Relaxed structures from a DFT study of a free-standing (101) film of 6 cation layers cut from tetragonal (P42/nmc) ZrO2; indexed on a 3.6 × 3.6 × 5.2 Å cell, with 2 H2O taken up on each face, doped with 1 Al for Zr and 1 interstitial H per 45 Å² cell

They can include metastable forms, forms that only their symmetry keeps from distorting, and reference structures, such as a clean host or a free molecule. Many lattices were held, and may come from another functional. Learned potentials proposed many of the starting structures, and made any amorphous part.

A film (1 Al, 9 H, 52 O and 23 Zr atoms), relaxed in r2SCAN+rVV10:
85
Lattice="7.1895 0 0 3.5947 6.3247 0 0 0 33.8" pbc="T T F"
H 5.386 2.336 6.988
H 1.791 2.352 6.982
O 1.789 1.468 7.357
O 5.384 1.458 7.376
H 3.6 0.117 7.609
H 7.166 0.117 7.609
O 3.593 6.236 8.554
O 7.174 6.236 8.554
O 5.384 3.649 8.976
O 8.979 3.653 8.965
Zr 1.79 1.36 9.359
Zr 5.384 1.363 9.382
Zr 3.587 4.406 9.658
Zr 7.183 4.406 9.658
O 3.582 2.152 10.078
O 7.186 2.152 10.078
O 5.383 5.839 10.444
O 8.977 5.834 10.444
O 3.584 4.326 11.657
O 7.181 4.326 11.657
O 1.788 1.632 12.008
O 5.383 1.637 11.99
Zr 5.383 5.683 12.506
Zr 8.978 5.677 12.509
Zr 3.586 2.443 12.589
Zr 7.18 2.443 12.59
O 3.587 0.17 13.128
O 7.177 0.171 13.127
O 5.382 3.808 13.445
O 8.977 3.808 13.45
O 3.589 2.322 14.631
O 7.177 2.322 14.632
O 5.38 5.943 14.939
O 8.976 5.942 14.944
Zr 3.583 0.448 15.543
Zr 7.178 0.448 15.546
Zr 5.379 3.638 15.499
Zr 8.973 3.641 15.507
O 3.584 4.478 16.109
O 7.174 4.48 16.108
O 1.789 1.766 16.415
O 5.383 1.768 16.42
O 3.588 0.298 17.597
O 7.185 0.297 17.599
O 5.379 3.899 17.908
O 8.971 3.908 17.906
Zr 1.781 1.601 18.477
Zr 5.369 1.618 18.48
Zr 3.586 4.744 18.502
Zr 7.17 4.748 18.505
O 3.57 2.446 19.08
O 7.174 2.445 19.084
O 8.982 6.048 19.367
O 5.394 6.062 19.379
O 3.657 4.585 20.562
O 7.166 4.582 20.573
O 1.764 1.85 20.881
O 5.372 1.882 20.879
Zr 8.933 5.915 21.401
Zr 3.55 2.71 21.518
Zr 7.183 2.703 21.479
Zr 5.318 5.891 21.453
O 3.556 0.433 21.993
O 7.112 0.391 22.059
O 9.04 4.062 22.287
O 5.409 3.977 22.384
O 7.49 2.495 23.535
O 3.495 2.449 23.589
O 8.776 6.212 23.825
O 5.415 6.285 23.767
Al 3.49 0.652 23.974
Zr 8.854 4.023 24.342
Zr 7.055 0.633 24.42
Zr 5.328 3.962 24.388
O 3.541 4.808 24.877
O 7.086 4.632 25.068
O 5.703 2.171 25.344
O 3.524 0.941 25.783
H 4.939 1.694 25.77
H 2.611 2.098 26.103
O 1.876 2.813 26.148
H 3.471 0.101 26.25
O 7.577 0.717 26.382
H 8.309 2.233 26.439
H 4.441 6.32 26.818

A film (1 Al, 9 H, 52 O and 23 Zr atoms), relaxed in r2SCAN+rVV10:
85
Lattice="7.1895 0 0 3.5947 6.3247 0 0 0 34.1" pbc="T T F"
H 5.38 2.346 7.007
H 1.786 2.354 7.003
O 1.786 1.47 7.379
O 5.38 1.465 7.39
H 3.59 0.121 7.626
H 7.171 0.121 7.626
O 3.586 6.24 8.57
O 7.174 6.24 8.571
O 5.381 3.654 8.99
O 8.976 3.655 8.984
Zr 1.787 1.364 9.382
Zr 5.381 1.365 9.395
Zr 3.583 4.409 9.674
Zr 7.179 4.409 9.674
O 3.581 2.156 10.095
O 7.181 2.156 10.096
O 5.38 5.84 10.46
O 8.975 5.838 10.46
O 3.581 4.33 11.673
O 7.179 4.33 11.673
O 1.785 1.637 12.018
O 5.38 1.639 12.009
Zr 5.38 5.686 12.522
Zr 8.975 5.681 12.524
Zr 3.582 2.447 12.603
Zr 7.177 2.446 12.604
O 3.583 0.174 13.144
O 7.176 0.175 13.142
O 5.38 3.811 13.459
O 8.974 3.811 13.464
O 3.585 2.326 14.645
O 7.174 2.326 14.646
O 5.378 5.946 14.954
O 8.974 5.946 14.958
Zr 5.377 3.643 15.512
Zr 8.971 3.645 15.522
Zr 3.581 0.452 15.557
Zr 7.176 0.453 15.559
O 3.582 4.481 16.124
O 7.172 4.484 16.122
O 1.785 1.77 16.43
O 5.379 1.773 16.433
O 3.585 0.302 17.611
O 7.18 0.301 17.611
O 5.379 3.903 17.922
O 8.969 3.914 17.92
Zr 1.78 1.606 18.491
Zr 5.369 1.624 18.492
Zr 3.586 4.748 18.516
Zr 7.169 4.753 18.518
O 7.173 2.447 19.101
O 3.569 2.453 19.089
O 5.388 6.069 19.392
O 8.98 6.054 19.379
O 3.654 4.589 20.578
O 7.157 4.586 20.583
O 1.768 1.858 20.898
O 5.367 1.891 20.891
Zr 8.937 5.926 21.41
Zr 3.553 2.715 21.536
Zr 7.183 2.709 21.493
Zr 5.319 5.896 21.467
O 3.558 0.429 22.013
O 7.112 0.406 22.059
O 9.029 4.071 22.297
O 5.408 3.987 22.407
O 3.512 2.45 23.6
O 7.475 2.502 23.557
O 8.793 6.247 23.844
O 5.403 6.31 23.774
Al 3.491 0.649 23.992
Zr 8.843 4.045 24.346
Zr 7.071 0.642 24.439
Zr 5.314 3.965 24.415
O 3.522 4.817 24.869
O 7.074 4.675 25.04
O 5.699 2.184 25.416
O 3.505 0.976 25.795
H 4.911 1.709 25.798
H 2.639 2.143 26.078
O 1.887 2.853 26.14
H 3.258 0.194 26.298
O 0.565 0.698 26.372
H 8.341 2.228 26.408
H 7.144 0.543 27.097

A film (1 Al, 9 H, 52 O and 23 Zr atoms), relaxed in r2SCAN+rVV10:
85
Lattice="7.1895 0 0 3.5947 6.3247 0 0 0 34.3" pbc="T T F"
H 1.788 2.313 7.02
H 5.383 2.319 7.013
O 1.787 1.433 7.403
O 5.383 1.437 7.392
H 3.577 0.089 7.64
H 7.186 0.089 7.64
O 3.582 6.208 8.585
O 7.184 6.208 8.585
O 5.383 3.624 8.996
O 8.978 3.623 9.003
Zr 1.789 1.334 9.408
Zr 5.384 1.333 9.395
Zr 3.587 4.377 9.688
Zr 7.18 4.377 9.688
O 3.588 2.125 10.108
O 7.178 2.124 10.109
O 5.383 5.808 10.474
O 8.977 5.81 10.473
O 3.588 4.299 11.687
O 7.179 4.298 11.687
O 1.79 1.608 12.026
O 5.383 1.607 12.032
Zr 5.383 5.652 12.539
Zr 8.979 5.657 12.534
Zr 3.587 2.417 12.62
Zr 7.181 2.415 12.621
O 3.586 0.141 13.162
O 7.18 0.145 13.154
O 5.384 3.781 13.482
O 8.977 3.783 13.474
O 3.585 2.295 14.66
O 7.184 2.295 14.664
O 5.379 5.92 14.973
O 8.982 5.916 14.976
Zr 5.383 3.613 15.54
Zr 8.974 3.618 15.526
Zr 3.586 0.421 15.573
Zr 7.18 0.423 15.584
O 3.584 4.446 16.147
O 7.179 4.461 16.128
O 1.793 1.744 16.447
O 5.383 1.744 16.456
O 3.583 0.27 17.634
O 7.195 0.268 17.632
O 8.959 3.881 17.928
O 5.398 3.898 17.952
Zr 1.795 1.598 18.495
Zr 5.365 1.584 18.523
Zr 3.571 4.709 18.536
Zr 7.191 4.732 18.549
O 3.577 2.451 19.049
O 7.179 2.404 19.136
O 5.397 6.035 19.428
O 8.98 6.044 19.418
O 3.491 4.563 20.594
O 7.296 4.553 20.617
O 5.331 1.849 20.898
O 1.827 1.895 20.961
Zr 5.357 5.952 21.445
Zr 7.142 2.67 21.464
Zr 9.013 5.832 21.489
Zr 3.603 2.74 21.645
O 7.186 0.439 22.022
O 3.573 0.305 22.178
O 5.306 4.116 22.301
O 9.129 4.03 22.619
O 6.85 2.566 23.452
O 4.02 2.389 23.616
O 5.259 6.126 24.06
O 9.129 6.208 24.087
Zr 3.581 0.527 24.417
Zr 5.427 3.902 24.352
Al 8.97 4.228 24.41
Zr 7.211 0.973 24.624
O 7.28 4.75 24.847
O 1.622 2.469 25.051
O 3.445 4.35 25.268
H 2.187 2.307 25.826
O 5.838 2.359 25.761
H 3.511 5.049 25.968
H 5.122 1.993 26.314
O 3.56 1.052 26.392
O 0.291 0.255 26.535
H 3.153 0.528 27.087
H 7.106 0.717 27.287

A film (1 Al, 9 H, 52 O and 23 Zr atoms), relaxed in r2SCAN+rVV10:
85
Lattice="7.1895 0 0 3.5947 6.3247 0 0 0 34.3" pbc="T T F"
H 1.837 2.329 7.012
H 5.43 2.292 7.014
O 1.837 1.441 7.377
O 5.429 1.42 7.415
H 3.661 0.085 7.638
H 7.202 0.084 7.638
O 3.649 6.203 8.582
O 7.213 6.203 8.582
O 5.431 3.615 9.009
O 9.028 3.624 8.988
Zr 1.837 1.324 9.377
Zr 5.432 1.335 9.422
Zr 3.634 4.374 9.687
Zr 7.231 4.372 9.685
O 3.625 2.119 10.111
O 7.239 2.121 10.103
O 5.431 5.811 10.476
O 9.026 5.8 10.467
O 3.634 4.297 11.686
O 7.232 4.295 11.684
O 5.435 1.612 12.004
O 1.831 1.602 12.054
Zr 9.021 5.646 12.527
Zr 5.429 5.658 12.542
Zr 3.636 2.411 12.615
Zr 7.226 2.418 12.625
O 3.642 0.143 13.143
O 7.213 0.138 13.167
O 5.435 3.778 13.475
O 9.028 3.786 13.481
O 3.664 2.282 14.655
O 7.225 2.299 14.667
O 5.436 5.941 14.947
O 9.006 5.916 14.993
Zr 5.409 3.587 15.529
Zr 9.005 3.646 15.537
Zr 3.624 0.432 15.591
Zr 7.223 0.413 15.558
O 3.633 4.452 16.09
O 7.186 4.459 16.154
O 1.868 1.762 16.432
O 5.444 1.745 16.497
O 0.162 0.222 17.592
O 3.623 0.287 17.67
O 9.016 3.976 17.875
O 5.371 3.897 17.997
Zr 1.788 1.536 18.454
Zr 7.191 4.712 18.509
Zr 5.347 1.653 18.598
Zr 3.577 4.765 18.573
O 7.252 2.4 19.034
O 3.482 2.448 19.18
O 5.446 6.043 19.545
O 9.165 6.166 19.484
O 7.591 4.476 20.475
O 5.4 2.319 20.734
O 3.541 4.631 20.688
O 1.737 1.817 21.195
Al 9.018 5.585 21.209
Zr 3.584 2.713 21.533
Zr 7.148 2.831 21.552
Zr 5.101 6.057 21.567
O 3.894 0.321 21.769
O 6.791 0.38 22.123
O 5.546 4.244 22.427
O 8.966 4.188 22.465
H 4.161 0.402 22.703
O 3.825 2.435 23.528
O 7.151 2.644 23.696
O 1.735 0.255 23.821
O 8.591 6.302 24.239
Zr 6.916 0.683 24.4
Zr 5.202 3.939 24.399
Zr 8.661 4.166 24.421
O 3.463 4.884 24.79
Zr 3.314 0.851 25.066
O 6.853 4.798 25.248
O 5.153 2.198 25.647
O 2.111 2.61 25.658
H 1.405 2.203 26.213
O 7.388 0.946 26.363
H 5.58 2.096 26.508
H 0.813 0.454 26.921
O 3.047 0.521 27.023
H 6.837 5.942 27.288

A film (1 Al, 9 H, 52 O and 23 Zr atoms), relaxed in r2SCAN+rVV10:
85
Lattice="7.1895 0 0 3.5947 6.3247 0 0 0 34.6" pbc="T T F"
H 1.796 2.287 6.987
H 5.391 2.32 6.987
O 1.794 1.413 7.384
O 5.391 1.432 7.353
H 3.569 0.075 7.611
H 7.21 0.076 7.611
O 3.58 6.195 8.555
O 7.2 6.195 8.555
O 5.39 3.615 8.965
O 8.983 3.607 8.982
Zr 1.794 1.326 9.391
Zr 5.389 1.317 9.355
Zr 3.592 4.364 9.66
Zr 7.186 4.366 9.662
O 3.599 2.112 10.076
O 7.178 2.11 10.085
O 5.39 5.792 10.442
O 8.985 5.801 10.45
O 3.596 4.285 11.658
O 7.188 4.287 11.66
O 1.798 1.6 11.981
O 5.384 1.591 12.024
Zr 5.385 5.637 12.502
Zr 8.981 5.646 12.517
Zr 3.588 2.407 12.597
Zr 7.188 2.4 12.589
O 3.577 0.128 13.14
O 7.194 0.132 13.119
O 8.989 3.767 13.449
O 5.393 3.774 13.454
O 3.59 2.286 14.64
O 7.217 2.271 14.629
O 8.989 5.926 14.922
O 5.371 5.903 14.966
Zr 3.587 0.4 15.535
Zr 5.37 3.632 15.51
Zr 8.964 3.575 15.504
Zr 7.178 0.419 15.562
O 3.553 4.446 16.127
O 7.187 4.438 16.068
O 5.42 1.747 16.404
O 1.81 1.732 16.47
O 3.712 0.21 17.569
O 7.178 0.274 17.639
O 5.38 3.954 17.85
O 8.93 3.883 17.971
Zr 5.347 1.526 18.427
Zr 3.559 4.7 18.483
Zr 7.131 4.746 18.544
Zr 1.717 1.635 18.572
O 3.62 2.384 19.015
O 7.042 2.432 19.151
O 9.006 6.03 19.514
O 5.52 6.143 19.453
O 3.947 4.462 20.453
O 1.768 2.291 20.708
O 7.093 4.614 20.656
O 5.298 1.805 21.173
Al 5.385 5.564 21.181
Zr 7.148 2.7 21.516
Zr 3.515 2.814 21.524
Zr 8.674 6.035 21.533
O 0.264 0.302 21.746
O 3.168 0.362 22.086
O 5.331 4.178 22.446
O 9.079 4.213 22.391
H 0.528 0.381 22.682
O 7.369 2.413 23.512
O 3.504 2.631 23.676
O 5.3 0.236 23.777
O 4.986 6.309 24.211
Zr 3.317 0.652 24.323
Zr 8.769 3.928 24.382
Zr 5.03 4.166 24.406
O 7.025 4.87 24.782
Zr 6.897 0.852 25.049
O 3.222 4.816 25.179
O 5.633 2.59 25.638
O 1.457 2.249 25.672
H 4.906 2.149 26.148
O 3.715 0.966 26.324
H 2.015 2.045 26.436
H 4.141 0.342 26.92
O 6.749 0.496 26.999
H 6.775 1.235 27.613

A film (1 Al, 9 H, 52 O and 23 Zr atoms), relaxed in r2SCAN+rVV10:
85
Lattice="7.1895 0 0 3.5947 6.3247 0 0 0 34.2" pbc="T T F"
H 1.812 2.342 7.013
H 5.407 2.361 7.001
O 1.801 1.463 7.399
O 5.396 1.478 7.376
H 3.579 0.128 7.629
H 7.216 0.128 7.629
O 3.595 6.245 8.573
O 7.203 6.245 8.573
O 5.4 3.661 8.982
O 8.995 3.656 8.994
Zr 1.805 1.368 9.406
Zr 5.399 1.368 9.378
Zr 3.603 4.413 9.675
Zr 7.196 4.413 9.674
O 3.607 2.16 10.098
O 7.192 2.16 10.098
O 5.399 5.841 10.465
O 8.992 5.843 10.455
O 3.6 4.334 11.673
O 7.198 4.334 11.673
O 1.805 1.642 12.009
O 5.4 1.636 12.016
Zr 5.4 5.682 12.535
Zr 8.994 5.687 12.512
Zr 3.604 2.449 12.601
Zr 7.196 2.449 12.602
O 3.606 0.176 13.145
O 7.194 0.177 13.143
O 5.399 3.806 13.46
O 8.992 3.815 13.458
O 3.598 2.326 14.641
O 7.196 2.328 14.646
O 5.401 5.957 14.943
O 8.996 5.936 14.958
Zr 7.193 0.45 15.549
Zr 5.403 3.622 15.521
Zr 8.997 3.66 15.51
Zr 3.612 0.453 15.558
O 3.618 4.482 16.119
O 7.188 4.49 16.112
O 1.807 1.753 16.406
O 5.383 1.78 16.445
O 3.638 0.302 17.631
O 7.128 0.297 17.6
O 8.999 3.934 17.871
O 5.407 3.884 17.952
Zr 1.834 1.611 18.424
Zr 7.205 4.745 18.511
Zr 3.609 4.755 18.507
Zr 5.414 1.592 18.563
O 7.296 2.42 19.113
O 3.546 2.456 19.104
O 5.33 6.116 19.37
O 9.007 6.011 19.491
O 6.931 4.534 20.499
O 3.64 4.613 20.6
O 5.427 2.125 20.71
O 1.837 1.763 21.136
Al 9.241 5.697 21.244
Zr 5.405 5.908 21.412
Zr 3.665 2.709 21.508
Zr 7.194 2.748 21.454
O 3.994 0.269 21.775
O 6.968 0.339 22.054
O 8.913 4.193 22.249
O 5.39 4.073 22.419
H 4.229 0.318 22.725
O 3.684 2.431 23.52
O 7.209 2.585 23.597
O 1.854 0.097 23.786
O 8.688 6.289 24.15
Zr 7.061 0.599 24.261
Zr 8.757 4.094 24.294
Zr 5.265 3.91 24.399
O 3.504 4.836 24.753
Zr 3.395 0.827 25.031
O 6.995 4.704 25.167
O 2.085 2.533 25.585
O 5.074 2.235 25.66
H 1.377 2.175 26.162
O 7.285 0.955 26.271
H 5.703 1.961 26.351
O 2.957 0.419 26.94
H 0.638 0.461 26.896
H 6.772 5.843 27.199

A film (1 Al, 9 H, 52 O and 23 Zr atoms), relaxed in r2SCAN+rVV10:
85
Lattice="7.1895 0 0 3.5947 6.3247 0 0 0 34.6" pbc="T T F"
H 1.832 2.297 6.996
H 5.426 2.322 6.986
O 1.826 1.42 7.384
O 5.421 1.437 7.359
H 0.049 0.083 7.614
H 3.599 0.083 7.614
O 3.616 6.202 8.559
O 7.227 6.202 8.559
O 5.423 3.62 8.97
O 9.018 3.614 8.982
Zr 1.828 1.327 9.392
Zr 5.422 1.327 9.361
Zr 3.626 4.371 9.664
Zr 7.219 4.371 9.663
O 3.63 2.118 10.084
O 7.215 2.118 10.083
O 9.015 5.804 10.445
O 5.421 5.801 10.454
O 3.622 4.294 11.662
O 7.221 4.294 11.662
O 1.828 1.605 12
O 5.423 1.599 12.008
Zr 5.424 5.645 12.525
Zr 9.018 5.65 12.502
Zr 3.627 2.411 12.594
Zr 7.218 2.411 12.595
O 3.629 0.137 13.135
O 7.217 0.138 13.134
O 5.422 3.771 13.454
O 9.015 3.78 13.452
O 3.621 2.29 14.635
O 7.217 2.291 14.64
O 5.425 5.923 14.939
O 9.019 5.902 14.954
Zr 7.216 0.415 15.545
Zr 5.426 3.588 15.515
Zr 9.021 3.626 15.504
Zr 3.635 0.418 15.554
O 3.642 4.446 16.114
O 7.211 4.453 16.109
O 1.829 1.721 16.402
O 5.405 1.747 16.444
O 3.657 0.266 17.627
O 7.153 0.261 17.597
O 9.023 3.9 17.869
O 5.431 3.852 17.951
Zr 1.857 1.577 18.421
Zr 3.633 4.719 18.508
Zr 7.231 4.711 18.507
Zr 5.439 1.559 18.563
O 3.571 2.418 19.101
O 7.32 2.387 19.112
O 5.353 6.083 19.373
O 9.025 5.981 19.489
O 6.962 4.503 20.501
O 3.648 4.575 20.597
O 5.451 2.095 20.71
O 1.859 1.734 21.143
Al 9.262 5.656 21.241
Zr 5.441 5.874 21.412
Zr 3.691 2.675 21.517
Zr 7.216 2.719 21.457
O 4.02 0.238 21.78
O 6.992 0.304 22.046
O 8.931 4.164 22.266
O 5.4 4.041 22.414
H 4.259 0.284 22.731
O 3.704 2.395 23.528
O 7.215 2.555 23.606
O 1.881 0.059 23.776
O 8.731 6.279 24.149
Zr 7.109 0.558 24.223
Zr 8.772 4.074 24.313
Zr 5.29 3.892 24.405
O 3.524 4.811 24.783
Zr 3.444 0.811 25.041
O 7.013 4.702 25.135
O 2.071 2.485 25.593
O 5.055 2.266 25.7
H 1.353 2.093 26.143
O 7.271 0.955 26.263
H 5.75 1.921 26.295
H 0.28 0.292 26.928
O 3.265 0.41 26.97
H 3.258 1.123 27.614

A film (1 Al, 9 H, 52 O and 23 Zr atoms), relaxed in r2SCAN+rVV10:
85
Lattice="7.1895 0 0 3.5947 6.3247 0 0 0 34.6" pbc="T T F"
H 1.792 2.389 7.012
H 5.386 2.386 7.012
O 1.783 1.507 7.392
O 5.376 1.504 7.39
H 3.583 0.161 7.633
H 7.169 0.161 7.632
O 3.58 6.279 8.576
O 7.178 6.279 8.577
O 5.379 3.693 8.993
O 8.975 3.693 8.994
Zr 1.784 1.404 9.396
Zr 5.379 1.4 9.395
Zr 3.582 4.449 9.679
Zr 7.177 4.448 9.681
O 3.583 2.195 10.104
O 7.176 2.195 10.101
O 5.378 5.876 10.462
O 8.973 5.878 10.471
O 3.582 4.37 11.679
O 7.175 4.369 11.68
O 1.786 1.676 12.013
O 5.38 1.673 12.026
Zr 5.38 5.717 12.522
Zr 8.977 5.72 12.541
Zr 3.583 2.486 12.607
Zr 7.178 2.485 12.611
O 3.576 0.212 13.154
O 7.185 0.211 13.153
O 8.973 3.84 13.466
O 5.378 3.851 13.468
O 3.591 2.366 14.654
O 7.166 2.362 14.651
O 8.977 5.995 14.945
O 5.383 5.963 14.969
Zr 3.578 0.488 15.548
Zr 5.382 3.691 15.529
Zr 8.979 3.655 15.526
Zr 7.19 0.486 15.568
O 3.567 4.528 16.122
O 7.2 4.52 16.134
O 1.772 1.809 16.435
O 5.386 1.777 16.422
O 3.5 0.337 17.609
O 7.243 0.337 17.646
O 5.384 3.972 17.866
O 8.979 3.885 17.955
Zr 5.404 1.618 18.443
Zr 3.578 4.768 18.53
Zr 7.189 4.788 18.497
Zr 1.805 1.608 18.559
O 3.689 2.457 19.113
O 7.109 2.49 19.13
O 8.923 6.123 19.347
O 5.405 6.009 19.503
O 3.25 4.541 20.512
O 7.303 4.644 20.599
O 1.816 2.098 20.691
O 5.414 1.714 21.085
Al 5.619 5.75 21.255
Zr 3.606 2.737 21.447
Zr 7.219 2.73 21.414
Zr 8.978 5.883 21.448
O 0.385 0.292 21.807
O 3.333 0.327 22.129
O 5.296 4.183 22.109
O 8.988 3.955 22.444
H 0.551 0.067 22.753
O 3.825 2.528 23.541
O 6.928 2.607 23.473
O 9.144 6.313 23.782
O 4.932 6.019 24.148
Zr 5.282 3.944 24.214
Zr 3.242 0.645 24.355
Zr 8.824 3.888 24.399
O 7.12 4.87 24.795
Zr 6.982 1.011 24.878
O 1.672 1.99 25.082
O 3.432 4.24 25.432
O 5.811 2.592 25.77
H 3.47 4.929 26.141
O 3.944 0.864 26.242
H 5.046 2.152 26.222
O 6.841 0.149 26.719
H 4.497 0.21 26.68
H 7.012 0.516 27.588

A film (1 Al, 9 H, 52 O and 23 Zr atoms), relaxed in r2SCAN+rVV10:
85
Lattice="7.1895 0 0 3.5947 6.3247 0 0 0 34.2" pbc="T T F"
H 1.866 2.188 7.006
H 5.467 2.387 6.979
O 5.468 1.48 7.296
O 1.868 1.35 7.473
H 0.206 0.077 7.643
H 3.534 0.076 7.638
O 3.59 6.178 8.561
O 7.34 6.178 8.556
O 5.469 3.625 8.945
O 9.058 3.585 9.035
Zr 5.466 1.304 9.284
Zr 1.872 1.337 9.496
Zr 3.674 4.36 9.672
Zr 7.258 4.366 9.672
O 3.709 2.105 10.091
O 7.224 2.105 10.105
O 5.465 5.777 10.456
O 9.056 5.811 10.46
O 3.668 4.28 11.669
O 7.256 4.286 11.677
O 1.874 1.62 11.947
O 5.466 1.568 12.085
Zr 5.469 5.6 12.534
Zr 9.059 5.669 12.51
Zr 3.679 2.401 12.624
Zr 7.26 2.399 12.588
O 0.104 0.126 13.148
O 3.642 0.134 13.135
O 9.068 3.745 13.433
O 5.441 3.776 13.487
O 7.203 2.279 14.631
O 3.696 2.275 14.678
O 9.065 5.929 14.909
O 5.469 5.872 15.005
Zr 9.087 3.598 15.447
Zr 7.266 0.417 15.537
Zr 3.672 0.39 15.589
Zr 5.484 3.583 15.6
O 7.363 4.408 16.133
O 3.609 4.441 16.156
O 1.8 1.785 16.42
O 5.484 1.681 16.536
O 3.403 0.183 17.563
O 7.298 0.288 17.638
O 5.501 4.129 17.743
O 9.105 3.761 18.183
Al 5.738 1.374 18.293
Zr 1.834 1.579 18.464
Zr 3.742 4.714 18.501
Zr 7.272 4.714 18.533
O 4.069 2.27 18.831
O 7.052 2.365 19.082
O 8.987 6.2 19.317
O 5.43 6.068 19.488
H 4.429 2.264 19.745
O 3.681 4.455 20.537
O 7.286 4.601 20.643
O 1.869 2.04 20.842
O 5.241 1.939 21.139
Zr 8.885 6.056 21.36
Zr 7.14 2.682 21.525
Zr 5.344 5.939 21.478
O 7.157 0.482 21.819
Zr 3.5 2.829 21.806
O 3.501 0.446 22.235
O 5.366 4.126 22.498
O 9.155 4.268 22.491
O 7.374 2.581 23.564
O 3.6 2.658 23.835
O 5.38 0.096 24.131
O 5.214 6.321 24.06
Zr 5.244 4.125 24.513
Zr 8.905 4.101 24.469
Zr 3.471 0.702 24.629
Zr 7.118 0.869 24.956
O 7.11 4.883 25.057
O 3.494 4.825 25.277
O 1.672 2.263 25.616
O 5.72 2.472 25.684
H 5.163 2.092 26.393
O 3.745 0.92 26.624
H 1.869 2.125 26.552
O 7.175 0.609 26.939
H 4.07 0.242 27.221
H 3.625 6.005 27.187

A film (1 Al, 9 H, 52 O and 23 Zr atoms), relaxed in r2SCAN+rVV10:
85
Lattice="7.1895 0 0 3.5947 6.3247 0 0 0 34.2" pbc="T T F"
H 1.768 2.191 7.009
H 5.359 2.387 6.983
O 5.358 1.48 7.3
O 1.767 1.352 7.474
H 0.102 0.078 7.64
H 3.432 0.078 7.644
O 7.235 6.179 8.563
O 10.677 6.179 8.558
O 5.357 3.625 8.947
O 8.958 3.586 9.037
Zr 5.36 1.305 9.288
Zr 1.764 1.337 9.497
Zr 3.568 4.366 9.674
Zr 7.153 4.36 9.675
O 3.602 2.106 10.107
O 7.118 2.106 10.093
O 5.36 5.777 10.458
O 8.96 5.812 10.463
O 3.57 4.287 11.679
O 7.158 4.282 11.672
O 1.762 1.621 11.95
O 5.359 1.57 12.087
Zr 5.357 5.603 12.536
Zr 8.956 5.669 12.513
Zr 3.565 2.401 12.591
Zr 7.146 2.402 12.627
O 7.183 0.135 13.137
O 3.533 0.128 13.15
O 8.949 3.746 13.436
O 5.386 3.778 13.49
O 3.624 2.28 14.634
O 7.131 2.276 14.681
O 8.95 5.93 14.911
O 5.357 5.874 15.008
Zr 8.929 3.599 15.449
Zr 3.559 0.419 15.54
Zr 7.153 0.391 15.592
Zr 5.342 3.584 15.602
O 3.464 4.41 16.135
O 7.218 4.442 16.159
O 1.838 1.787 16.424
O 5.344 1.682 16.539
O 0.234 0.184 17.566
O 3.532 0.288 17.642
O 5.325 4.13 17.745
O 8.913 3.763 18.188
Al 5.09 1.372 18.296
Zr 1.806 1.581 18.469
Zr 3.556 4.717 18.537
Zr 7.085 4.713 18.503
O 6.76 2.271 18.831
O 3.778 2.365 19.087
O 9.033 6.201 19.323
O 5.398 6.069 19.49
H 6.402 2.271 19.745
O 7.138 4.451 20.538
O 3.546 4.602 20.648
O 1.772 2.045 20.841
O 5.592 1.939 21.144
Zr 9.141 6.06 21.367
Zr 3.692 2.681 21.526
Zr 5.491 5.935 21.48
O 3.675 0.481 21.816
Zr 7.332 2.83 21.811
O 7.337 0.449 22.24
O 5.463 4.125 22.505
O 8.86 4.273 22.494
O 3.446 2.578 23.563
O 7.233 2.659 23.84
O 5.454 0.101 24.128
O 5.623 6.32 24.065
Zr 5.595 4.128 24.519
Zr 9.12 4.098 24.471
Zr 7.365 0.702 24.63
Zr 3.718 0.87 24.96
O 3.723 4.883 25.056
O 7.345 4.827 25.282
O 1.969 2.259 25.621
O 5.106 2.479 25.686
H 5.673 2.094 26.386
O 7.077 0.924 26.623
H 1.771 2.127 26.558
O 3.673 0.608 26.944
H 6.721 0.258 27.217
H 7.215 6.004 27.189

A film (1 Al, 9 H, 52 O and 23 Zr atoms), relaxed in r2SCAN+rVV10:
85
Lattice="7.1895 0 0 3.5947 6.3247 0 0 0 34.4" pbc="T T F"
H 1.334 1.758 6.997
H 5.097 2.394 7.065
O 5.123 1.458 7.288
O 1.571 1.047 7.594
H 3.759 6.259 7.786
H 6.82 6.268 7.76
O 10.329 5.881 8.446
O 7.109 6.082 8.669
O 5.305 3.617 8.94
O 8.973 3.42 9.112
Zr 5.334 1.131 9.233
Zr 1.818 1.289 9.617
Zr 7.148 4.176 9.676
Zr 3.558 4.302 9.741
O 7.069 1.953 9.903
O 3.675 2.012 10.234
O 8.848 5.653 10.527
O 5.091 5.762 10.537
O 6.843 4.038 11.626
O 3.47 4.2 11.822
O 1.699 1.759 11.9
O 5.452 1.464 12.165
Zr 3.618 2.237 12.568
Zr 5.351 5.418 12.569
Zr 9.025 5.651 12.569
Zr 7.171 2.359 12.801
O 3.499 0.042 12.854
O 0.087 0.098 13.284
O 5.281 3.615 13.632
O 8.609 3.864 13.598
O 3.172 2.052 14.569
O 7.117 2.229 14.903
O 8.902 6.192 14.892
O 5.505 5.829 15.076
Zr 8.973 3.429 15.533
Zr 7.232 0.255 15.588
Zr 5.477 3.672 15.706
Zr 3.619 0.458 15.779
O 3.503 4.401 15.853
O 7.348 4.458 16.36
O 1.758 1.647 16.726
O 4.981 1.972 16.674
O 6.623 0.093 17.524
O 5.288 4.475 17.804
O 3.678 0.308 17.936
Al 5.331 1.267 18.343
O 9.059 3.846 18.345
Zr 7.149 4.684 18.58
Zr 2.157 1.781 18.741
Zr 3.588 4.917 18.824
O 6.835 2.356 18.854
O 4.009 2.47 19.306
O 1.558 0.012 19.614
O 9.15 6.28 19.706
H 6.5 2.424 19.768
O 6.939 4.473 20.592
O 1.884 2.325 20.936
O 3.665 4.726 20.949
O 5.719 2.054 21.395
Zr 5.576 5.978 21.573
Zr 3.824 2.767 21.692
Zr 9.309 6.257 21.693
O 3.724 0.579 21.889
Zr 7.436 2.967 21.994
O 0.375 0.656 22.455
O 5.575 4.252 22.738
O 8.793 4.482 22.684
O 3.418 2.677 23.696
O 7.336 2.812 24.06
O 5.568 0.35 24.196
O 2.188 0.12 24.345
Zr 9.236 4.187 24.634
Zr 5.774 4.312 24.73
Zr 7.508 0.846 24.799
O 3.816 5.03 25.15
Zr 3.865 1.022 25.167
O 7.541 4.989 25.503
O 2.074 2.369 25.833
O 5.146 2.709 25.881
H 5.768 2.285 26.514
O 7.082 1.082 26.763
H 1.884 2.293 26.777
O 3.939 0.756 27.156
H 6.534 0.52 27.32
H 7.417 6.159 27.403
